First-principles data

RPBE on r2SCAN geometries gives vacancy-mediated migration of palladium in cobalt disilicide [No. 225] (starting from an Pd_Si–V_Si pair, whose minimum-energy arrangement puts Pd on the Co sublattice) (remark: not checked against measurements; a structure wasn't relaxed in its final electronic state; an upper bound; activation energies built on it missed their lab check) an in-plane migration barrier, (010) plane of 1.61 eV, an upper bound on the 3D migration barrier of 1.61 eV and an energy of the highest solute–vacancy exchange transition state above the lowest-energy solute–vacancy pair of 1.65 eV.